{"compound": "methylated a-SiO₂ slab modeling SiOCH, bearing 2.8 Si-CH₃ groups and 1.4 OH groups per nm²", "system": "reaction [CO2]H* + RuO4 → [CO2]ORuO2(OH)* at a full inhibitor layer of HCOOH (bound by HCOOH + OH* → CHO2* + H2O; 1.4 per nm²), less one molecule per cell,, at a gas pressure of 10 Pa, in a 1.45 nm² simulation cell", "method": "transition-state theory on ωB97M-V//r2SCAN+rVV10", "remark": "not checked against measurements; one patch of a glass that a learned potential made; the slab may have a lower form; with estimated vibrations", "log10 of the net turnover frequency in s⁻¹ at 150 °C, neglecting competing reactions": -6.7, "log10 of the net turnover frequency in s⁻¹ at 250 °C, neglecting competing reactions": -5.3, "log10 of the net turnover frequency in s⁻¹ at 350 °C, neglecting competing reactions": -4.3}